DFT results

formula & symmetry & theory & remark & result \\
\hline
Li7 Mn9 O32 Rh7 & R3m & r²SCAN+U & the magnetic order is undecided & largest atomic moment 2.71 μB; magnetisation 0.55 T; lead of parallel spins over the best other order 0.0 meV per magnetic atom \\
Cr1 Nb1 O5 & Pnma & r²SCAN+U+rVV10 & - & largest atomic moment 0.76 μB; magnetisation 0.10 T; size of the spin polarisation at Fermi level 100 %; lead of parallel spins over the best other order 11 meV per magnetic atom \\
C1 Cr2 N1 & C2/m & r²SCAN & - & largest atomic moment 2.07 μB; magnetisation 0.00 T; size of the spin polarisation at Fermi level 0.00 %; lead of parallel spins over the best other order -76 meV per magnetic atom \\
Pr4Mn8GeSi3C4 & Pmm2 & r²SCAN & 4f moments left out & largest atomic moment 2.81 μB; magnetisation 0.00 T; size of the spin polarisation at Fermi level 2 %; lead of parallel spins over the best other order -92 meV per magnetic atom \\